Computed values

At the rev-vdW-DF2//r2SCAN+rVV10 level, the reaction SiH3CH3(g) → SiH2CH3* + H* (dissociative adsorption; SiH2CH3 goes to the As atom and H to the Si atom) at the two atoms of one dimer (bare Si and bare As) on adsorbate-free Si(001)-(2×1) (lateral cell area of 2.36 nm²) (remark: r2SCAN+rVV10 missed its lab check on barriers) shows an energy barrier measured from the adsorbed state of 0.61 eV, an E_TS − E(separated reactants) of 0.13 eV and an E_a,rev of 1.42 eV. According to r2SCAN + Boltzmann transport, melt-quenched SiO2 thin film on CsCl-type RuAl(110) (layer areal density 39 atoms/nm², average of 2 samples, 101 Å² in-plane cell) (remark: this method missed its lab check on pure metals; a learned potential made the layer) has a diffuse scattering fraction 1 - p (0 for specular scattering) of 0.720, a direction-averaged (ρ − ρ_bulk)·d per surface of a thick film of 7.85 μΩ cm nm, a surface-scattering contribution to the resistivity–thickness product per surface, thick-film limit, current along [001] of 4.34 μΩ cm nm and a surface-scattering contribution to the resistivity–thickness product per surface, thick-film limit, current along [1-10] of 11.37 μΩ cm nm. According to r2SCAN+rVV10, the reaction Si-O + HBr → Si-Br + H-O of one molecule with one Si-O bond in phosphosilicate glass (P/Si molar ratio 0.125, simulated as Si32P4O74) (at a typical Si–O–Si linkage of 162°, breaking bond 1.61 Å, target Si bonded to 4 O, leaving O to 2 Si) (remark: the glass is a bond-switching model; the attacked bond doesn't fully break) has a zero-point energy correction to the transition-state energy relative to the free gas and the empty glass of 0.12 eV and a zero-point contribution to the energy of reaction (referenced to the isolated molecule and pristine glass) of 0.14 eV. At the PBEsol level, an isolated Rh adatom at an Al-alloyed B-type step edge on Rh(111) (Al in alternate edge sites) (remark: the same calculation in r2SCAN+rVV10 missed its lab check on metal adatoms; the added element's arrangement is assumed; one such structure, met by chance) shows an E_ads relative to the isolated atom, incorporated or surface-restructured configuration of -6.214 eV. According to transition-state theory on r2SCAN+rVV10, the reaction MoO2Cl2 → MoO2Cl* + Cl* at a full inhibitor layer of pivalic acid (bound by tBuCOOH → C5H9O* + O* + ½ H2; 2.6 per nm²) on clean molybdenum (110) surface (surface cell area 1.54 nm², p = 10 Pa) (remark: not checked against measurements; from a constrained structure, not a true saddle; the top may be a constrained point on the way into the layer; with estimated vibrations) has a log10(ν / s⁻¹) of the reaction out of the adsorbed state at 400 °C of 12.2 and a decadic logarithm of the rate coefficient in s⁻¹ for reaction out of the adsorbed state at 400 °C of 9.2. According to ωB97X-D3(BJ), gaseous CF2BrCF2Br⁻ (doublet, anion of: 1,2-dibromotetrafluoroethane) has a shortest bond distance r(C–Br) of 2.072 Å, a maximum C–Br bond length of 2.608 Å, a shortest bond distance r(C–F) of 1.332 Å, a maximum C–F bond length of 1.339 Å and a distance between the C atoms of 1.479 Å. According to HSE06-D3//r2SCAN+rVV10, XeF2 on F-terminated wurtzite ZnO(10-10), 11.9 F per nm² (coverage 0.75 per nm², reacted: split into XeF (on O) and F (on Zn), 1 Xe-F bond opened) (remark: not checked against measurements; the surface is metastable, as it has a lower form; other products may be lower) has a reactive adsorption energy from the gas (negative if exothermic) of -0.99 eV. At the DD-PBE0 on HSE06 geometries level, the point defect Ni_In in bixbyite In2O3 in Ia-3 (charge -1, spin 1, on the In site with 6 O at a mean 2.18 Å, about S6 symmetry, nucleus: In with 6 O at 2.17 to 2.19 Å, 5.08 Å from the atom with the most spin, mean of 6 alike) (remark: the isotropic part lacks core polarization) shows an isotropic hyperfine coupling constant a_iso for ¹¹⁵In of -0.56 MHz and a ¹¹⁵In dipolar hyperfine coupling T (A∥ = A_iso + 2T) of 0.11 MHz. According to r2SCAN, HfO2:Sc (Pca2₁, 6.25% cation-site substitution, 1.56% of O sites vacant for charge balance) (biaxially strained (+3%) (111) film, one Hf30Sc2O63 special quasi-random supercell, monodomain state, direction 1 the long axis and direction 3 the polar axis, with P measured from fluorite) (remark: not checked against measurements; functionals disagree widely) has a piezoelectric modulus d33,f of a laterally clamped film along the surface normal of 1.11 pm/V. At the PBEsol level, a 5-atom Al cluster on bare monoclinic HfO2(-111) (lowest form found, unreacted with the surface) (remark: the same calculation in r2SCAN+rVV10 missed its lab check; rests on an intact structure that is metastable against reacting with the surface) shows a binding energy per atom relative to isolated adatoms (positive = bound) of 0.59 eV and an energy to remove one atom from the cluster as an isolated adatom of 0.93 eV. At the optB88-vdW//rev-vdW-DF2 level, the formation of Ta(HCl)(NH)Cl3* from Ta(NH2)Cl4* on the N-terminated (10-11) facet of ε-phase TaN (remark: the same calculation in rev-vdW-DF2 missed its lab check; a bond is so stretched that an adsorbate may be little more than its pieces; the barrier may be far too high, as the path may not begin at the reactant's lowest pose) shows a reaction barrier measured from the adsorbed reactant of 1.66 eV. According to PBEsol on r2SCAN geometries, amorphous SiO2 with one OH group to six Si, containing one interstitial Ru atom (Fermi level at the middle of the band gap) (remark: not checked against measurements; the glass is a bond-switching model; this method may prefer other sites) has a lowest-energy charge state of 0.00 e. At the r2SCAN+rVV10 level, a parallel bilayer of boron phosphide on MoS2 with its upper layer shifted 5/12 of the cell's long diagonal from AbA Ab stacking (sites lettered from the bottom, anions in capitals, strained to a common lattice, AbA Bc is at 1/3) (remark: not checked against measurements) shows an energy relative to AbA Bc stacking of 8.78 meV per unit cell, a vertical separation between the closest atomic planes of neighboring layers of 3.421 Å and a potential step (top vacuum minus bottom vacuum) of 189.2 mV. According to r2SCAN, an In atom (neighbours O at 2.06, 2.10, 2.12, 2.21 and 2.21 Å; nearest metal Ga at 3.12 Å; 2.29 Å from the defect) at an O vacancy (charge +2; the missing O was bonded to 2 In and 2 Ga; nearest metals Ga at 2.2 Å, In at 2.3 Å, In at 2.5 Å, Ga at 2.8 Å and Zn at 3.3 Å) in amorphous phase of In-Ga-Zn-O with 4:1:1 cation stoichiometry (remark: such values missed their lab check, which had only other elements; a learned potential made the glass; includes a lasting rearrangement of the glass) has a QCC C_Q for In-115 of -217 MHz and an EFG asymmetry parameter η of 0.85. According to PW6B95-D3(BJ)//ωB97X-D3(BJ), the gas-phase abstraction Ni(acac)2 + H → Ni(CH3C(O)CHC(CH2)O)(acac) + H2 (acac: acetylacetonate) (remark: the same calculation in ωB97M-V missed its lab check on activation energies; a ground state's spin is unsure) has a ΔH_act at 298 K (quartet PES, separated reactants as zero) of 18.4 kJ/mol. According to HSE06, the point defect Si_i in 3C-SiC in F-43m (3C polytype, charge +1, spin 1/2, about Cs symmetry, nucleus: Si with 3 C at 1.77 to 1.98 Å and 4 Si at 2.14 to 2.39 Å, part of the defect, 2.14 Å from the atom with the most spin) (remark: this charge is never the stable one; the state is in doubt; the isotropic part lacks core polarization) has an A_iso(²⁹Si) of -23.1 MHz and a silicon-29 dipolar hyperfine coupling constant (A∥ − A_iso)/2 of -3.78 MHz. According to transition-state theory on r2SCAN+rVV10 (no better than guessing on published processes), the initial uptake of dicarbonyl(methylcyclopentadienyl)(nitrosyl)molybdenum after the inhibitor acetic acid (100 Pa; a layer with a one-molecule gap in each cell wherever it stays) on bare TiN(100) versus amorphous Al2O3 with 7.2 OH per nm² (precursor gas at 10 Pa) (remark: this method missed its lab check on sticking probabilities; first steps on ideal surfaces, not a film's selectivity; one patch of a glass that a learned potential made; the slab has a lower form; this approach missed its lab check on selectivity; uptake on Al2O3 is rough; uptake on TiN(100) may be too low) has a log10 of the uptake rate on TiN(100) over that on Al2O3 at 150 °C of 17.7, a log10 of the uptake rate on TiN(100) over that on Al2O3 at 250 °C of 15.2 and a log10 of the uptake rate on TiN(100) over that on Al2O3 at 350 °C of 13.0. At the r2SCAN level, an H atom (of a hydroxyl; nearest O at 0.984 and 1.85 Å; its O has Ga at 1.85 Å (which has 4 O), In at 2.36 Å (4 O), In at 2.44 Å (5 O)) at interstitial H (charge -1; as a hydroxyl; nearest metals Ga at 2.4 Å, In at 2.7 Å, In at 2.8 Å, Zn at 3.0 Å and In at 3.0 Å) in amorphous phase of In-Ga-Zn-O with 1:1:2 cation stoichiometry (remark: such values missed their lab check, which had only other elements; a learned potential made the glass; it may ionize in a larger cell; metals trap two of the electrons, and in HSE06 such forms are almost never as stable as charge +1; includes a lasting rearrangement of the glass) shows a ²H QCC (C_Q) of 0.239 MHz and an EFG asymmetry parameter η of 0.08. At the PBEsol level, an adsorbed Mo monomer on a pseudomorphic Rh double layer on Ru(0001) (remark: the added element's arrangement is assumed) shows a shortest adatom–Rh bond length at the global-minimum site of 2.28 Å, a height h at the preferred adsorption site, above the top atom of the clean surface of 1.58 Å, an atoms-in-molecules (AIM) charge at the lowest-energy site of 0.73 e, a magnitude of the Hirshfeld atomic spin population N↑ − N↓ of the adatom at the minimum-energy site of 0.00 Bohr magnetons and a ΔE_hcp-fcc of -0.264 eV. According to HSE06 on r2SCAN geometries, a Zn atom (bonded to 4 O; 2.57 Å from the defect) at an O vacancy holding two H (charge +2; as one H on metal and a hydroxyl; the missing O was bonded to 1 In and 3 Zn; nearest metals Zn at 1.9 Å, In at 1.9 Å, Zn at 2.0 Å, Zn at 3.1 Å and Zn at 3.2 Å) in underdense amorphous InGaZnO4 of density 4.75 g/cm³ (remark: such values missed their lab check; a learned potential made the glass) has a ⁶⁷Zn NQCC (C_Q) of 20.9 MHz. According to r2SCAN+rVV10, one O atom on free-standing monolayer 1H-MoS2 with O in place of one S of the upper face (remark: bonds of the sheet break open; the atom probably desorbs more easily than it passes; changing places with one of the sheet's atoms may be far easier) has a zero-point correction to the barrier to pass through the sheet from where it lands (from above) of 0.00 eV. According to ωB97M-V//ωB97X-D3(BJ), the NO⁺ + Mo(CO) + 2e⁻ fragmentation channel of gas-phase Mo(CO)(NO) under electron impact (remark: not checked against measurements; unsure, as CCSD(T) disagrees; a ground state's spin is unsure) has a thermodynamic threshold energy at 0 K of 11.91 eV. According to ωB97M-V//ωB97X-D3(BJ), the gas-phase dissociative electron attachment e⁻ + WCpH2 → WH2⁻ + Cp (remark: not checked against measurements; a ground state's spin is unsure) has a thermodynamic threshold energy at 0 K of 3.59 eV. According to HSE06 (partly with r2SCAN force constants) + T-matrix and Boltzmann transport, the point defect Ta_Ga in GaAs (neutral charge state, spin moment 2 μ_B, defect density 1×10²⁰ cm⁻³) (remark: the same calculation in r2SCAN missed its lab check; leaves out scattering by the defect's spin or reorientation; from a small supercell, whose images affect the defect strongly) has a κ_lat(200 K) of 37.2 W m-1 K-1, a κ_lat(400 K) of 21.1 W m-1 K-1 and a κ_lat(600 K) of 14.8 W m-1 K-1. According to RPA on r2SCAN's orbitals, one extra Li atom in organosilicate glass (SiCOH) with a 1:1 methyl:Si ratio (charge state +1, averaged over cells) (remark: not checked against measurements; the glass is a bond-switching model; from 1 of 3 cells) has a r2SCAN-referenced change in the barrier to diffuse 10 Å away from the lowest site of 0.00 eV. According to transition-state theory on r2SCAN+rVV10, the reaction [C4H12NSi]H* + MoCl5 → [C4H12NSi]MoCl4* + HCl at a full inhibitor layer of bis(dimethylamino)dimethylsilane (bound by SiMe2(NMe2)2 + 2 H* → SiC4H13N* + C2H7N; 2.0 per nm²), less one molecule per cell, on W native oxide, modeled as a-WO3 with 4.1 OH/nm² (surface cell area 1.46 nm², p = 10 Pa) (remark: not checked against measurements; from a constrained structure, not a true saddle; one patch of a glass that a learned potential made; with estimated vibrations) has a log10(ν / s⁻¹) of the reaction out of the adsorbed state at 400 °C of 13.2 and a decadic logarithm of the rate coefficient in s⁻¹ for reaction out of the adsorbed state at 400 °C of -13.2. At the PBEsol level, oxygen-deficient Al-doped rutile TiO2 (2 Ti-site Al and 1 O vacancy in 16 f.u.) ((100) epilayer, 0% biaxial strain, most stable atomic arrangement identified, sp. gr. Cm) (remark: not checked against measurements; functionals give different space groups) shows a lowest optical phonon frequency at q = 0 (47-atom cell, no non-analytic correction) of 66 cm^-1 and a highest optical phonon frequency at q = 0 (47-atom cell, no non-analytical correction) of 883 cm^-1. At the LDA level, a parallel bilayer of PtS2 on H-MoTe2 sliding from AbA BcA to AbA CaB stacking (stacking listed bottom to top, anions in uppercase, layers strained to a common in-plane lattice constant) (remark: not checked against measurements; the LDA lacks long-range dispersion) shows an interlayer binding energy (in AbA BcA stacking) of 16.58 meV/Å². At the r2SCAN+rVV10 with PBEsol's Born charges and ε∞ level, perovskite SrTiO3 with 1 Ti replaced by Nb and 1 O by N in a supercell of 8 formula units (stress-free P1 cell, most stable ordering found, pseudocubic frame with a ≤ b ≤ c, single-domain state at 0 K, strain held fixed) (remark: this method missed its lab check; a very soft mode makes the permittivity uncertain along one axis; the cell is polar, so this may be a frozen ferroelectric's response; omits the quantum motion that keeps real SrTiO3 non-polar) shows a smallest principal static dielectric constant ε_s,min of 68.6, a middle principal value of the diagonalised static permittivity tensor of 216 and a largest principal component of the total (electronic + ionic) static dielectric tensor of 411. According to r2SCAN+rVV10, NH2 adsorption on Si(100)-2×1 with a single H on each atom of every dimer (not dissociated, surface concentration 0.85E14 cm-2) (remark: at best metastable, as a reacted form is lower in r2SCAN+rVV10; a bond of the surface opens) has a shortest bond from adsorbate N to surface Si of 1.73 Å and a largest change in N–H bond distance upon adsorption of -0.016 Å. According to RPBE//r2SCAN+rVV10, the reaction Hf(NEtMe)4 → Hf(NEtMe)3* + NEtMe* (with further changes of bonds; Hf(NEtMe)4 = tetrakis(ethylmethylamido)hafnium) on bare C54-TiSi2(001) (1.57 nm² cell) (remark: r2SCAN+rVV10 missed its lab check on barriers; its electronic state is in doubt; other bonds change too; the saddle may be that of another motion; the slab has a lower form) has an energy of the transition state with respect to the separated reactants of 0.58 eV. At the ωB97M-V/SMD//B3LYP-D4 with 12 explicit outer waters level, the reaction of [Fe(H2O)6]²⁺ with NH3 in water to give [Fe(NH3)(H2O)5]²⁺ and H2O (remark: this method missed its lab check; the method's mean absolute error on like measurements is 1.8 log units) shows a common logarithm of the equilibrium binding constant at 25 °C of 3.7 and a Δ_rG⦵(25 °C) of -20.9 kJ/mol.